Calculated properties

| Compound | Method | Remark | Result |
|---|---|---|---|
| one Hf atom on free-standing pristine monolayer 1T-PtSe2 | r2SCAN+rVV10 | not checked against measurements; may not be converged | penetration barrier through the sheet from the landing site 1.50 eV |
| Sb single atom + V_Te(top) in free-standing 1H-MoTe2 monolayer | RPBE on r2SCAN+rVV10 geometries | not checked against measurements | penetration barrier from above, relative to the landing site 5.21 eV; energy barrier for penetration through the sheet from below, measured from the landing site 1.70 eV |
| one Mn atom on free-standing monolayer 1H-WSe2 with a vacancy of one W and three of its Se neighbours (cut from the upper face) | rev-vdW-DF2 on r2SCAN+rVV10 geometries | not checked against measurements; leaving the opening costs more | penetration barrier from above, relative to the landing site 0.14 eV; energy barrier for penetration through the sheet from below, measured from the landing site 0.01 eV |
| single Sb atom on unsupported 1H-phase TaS2 monolayer with one substitutional O at an upper-face S site | r2SCAN+rVV10 on rev-vdW-DF2 geometries | not checked against measurements; noisy, as this method makes the sheet falsely magnetic | penetration barrier from above, relative to the landing site 4.53 eV; energy barrier for penetration through the sheet from below, measured from the landing site 4.63 eV |
| one Hf atom on free-standing monolayer 1H-MoSe2 with one Se vacancy in the upper face | RPBE on r2SCAN+rVV10 geometries | not checked against measurements; from below, a trap on the path costs more to leave; the highest hop lies on one face, not in the crossing; assumes that the spin changes freely; leaving the opening costs more; this method shows no barrier at that structure | energy barrier for penetration through the sheet from below, measured from the landing site -0.05 eV |
| isolated Ni atom on substrate-free 1H-WSe2 single layer with two side-by-side through-thickness Se divacancies | HSE06+rVV10 on r2SCAN+rVV10 geometries | not checked against measurements; a trap on the path costs more to leave; assumes that the spin changes freely; leaving the opening costs more | penetration barrier through the sheet from the landing site 1.14 eV |
| one Ag atom on free-standing monolayer 1H-MoS2 with a vacancy of one Mo and three of its S neighbours (cut from the upper face) | rev-vdW-DF2 on r2SCAN+rVV10 geometries | not checked against measurements; leaving the opening costs more | penetration barrier from above, relative to the landing site 0.37 eV; energy barrier for penetration through the sheet from below, measured from the landing site 0.32 eV |
| lone Ca atom on free-standing graphene with a V3 trivacancy | HSE06+rVV10 on r2SCAN+rVV10 geometries | not checked against measurements; leaving the opening costs more | penetration barrier through the sheet from the landing site 2.04 eV |
| Ni/1T-ZrS2 monolayer with one upper-face S monovacancy (one Ni atom, no substrate) | HSE06+rVV10 on r2SCAN+rVV10 geometries | not checked against measurements | penetration barrier from above, relative to the landing site 1.39 eV; energy barrier for penetration through the sheet from below, measured from the landing site 1.96 eV |
| one Sb atom on free-standing 1L 1H-MoS2 with a 21.8°-misoriented 5-7 tilt boundary with Mo-Mo bonds | r2SCAN+rVV10 | not checked against measurements; the saddle is unconfirmed | penetration barrier through the sheet from the landing site 2.36 eV |
| one Re atom on a freestanding ML h-BN membrane with a tetra-vacancy (B site and its three nearest-neighbour sites empty) | HSE06+rVV10 on r2SCAN+rVV10 geometries | not checked against measurements; the path didn't fully converge; leaving the opening costs more; this method shows no barrier at that structure | penetration barrier through the sheet from the landing site -0.03 eV |
| one Li atom on free-standing monolayer h-BN with a six-atom hole (one ring) | r2SCAN+rVV10 | not checked against measurements; the atom falls into the opening, which then holds it; leaving the opening costs more | penetration barrier through the sheet from the landing site 0.00 eV |
| isolated Cu atom on suspended defect-free single-layer h-BN, strained 6% biaxially in tension | rev-vdW-DF2 on r2SCAN+rVV10 geometries | not checked against measurements | penetration barrier through the sheet from the landing site 4.11 eV |
| one Na atom on free-standing graphene with a divacancy rebuilt as three pentagons and three heptagons | HSE06+rVV10 on r2SCAN+rVV10 geometries | not checked against measurements | penetration barrier through the sheet from the landing site 9.05 eV |
| Ti single atom + V_Se(top) in free-standing 1H-WSe2 monolayer | r2SCAN+rVV10 | not checked against measurements; from below, a trap on the path costs more to leave | penetration barrier from above, relative to the landing site 3.71 eV; energy barrier for penetration through the sheet from below, measured from the landing site 0.78 eV |
| Ag/1T-TiS2 monolayer with one upper-face S monovacancy (one Ag atom, no substrate) | HSE06+rVV10 on r2SCAN+rVV10 geometries | not checked against measurements; assumes that the spin changes freely | penetration barrier from above, relative to the landing site 1.95 eV; energy barrier for penetration through the sheet from below, measured from the landing site 2.00 eV |